First-principles data

With DFT-r2SCAN, we obtain for tetragonal RbNaMg₂Sb₂ (space group P4mm) (using the RbNaMg₂As₂ cell parameters) a mean distance to the nearest neighbour of 2.985 Å and a mean distance from the Sb site to its 4 nearest neighbours of 2.819 Å.
Calculations on rhombohedral Al₇P₄Sb₃ (space group R3m) (using the Ga₇P₄Sb₃ cell parameters) with DFT-r2SCAN yield a mean distance to the nearest neighbour of 2.434 Å and a mean distance from the Al site to its 4 nearest neighbours of 2.495 Å.
Calculations on rhombohedral HgAl₄As₄Se (space group R3m) (using the HgGa₄As₄Se cell parameters) with DFT-HSE06 yield a mean distance to the nearest neighbour of 2.463 Å and a mean distance from the Al site to its 4 nearest neighbours of 2.469 Å.
Calculations on MgCd3SeTe3 (space group R3m) (+2.4% shear strain between [11-20] and [0001]) with DFT-HSE06 yield a mean distance to the nearest neighbour of 2.758 Å, a shortest distance from Cd to its first shell of neighbours of 2.668 Å and a longest distance from Cd to its first shell of neighbours of 2.838 Å.
Calculations on orthorhombic Sc₄AsSe₃ (space group Cmmm) (under biaxial strain of +3% in the (001) plane, other dimensions fixed) with DFT-r2SCAN yield a mean distance to the nearest neighbour of 2.736 Å, a shortest distance from Se to its first shell of neighbours of 2.779 Å and a longest distance from Se to its first shell of neighbours of 2.945 Å.
Calculations on RbNaZn2Sb2 (space group P-3m1) (on the lattice of RbNaZn2As2) with DFT-r2SCAN yield a mean distance to the nearest neighbour of 2.741 Å and a mean distance from the Sb site to its 3 nearest neighbours of 2.452 Å.
With r²SCAN+D3(BJ), we obtain for Zr3S3Se2Te (space group Cm) (+1.5% biaxial strain in the (001) plane, other dimensions held) a mean distance to the nearest neighbour of 2.625 Å, a shortest distance from Se to its first shell of neighbours of 2.671 Å and a longest distance from Se to its first shell of neighbours of 2.735 Å.
With DFT-r2SCAN, we obtain for NbNiGe (space group F-43m) (on the lattice of NbNiSn) a mean distance to the nearest neighbour of 2.587 Å and a mean distance from the Ge site to its 4 nearest neighbours of 2.587 Å.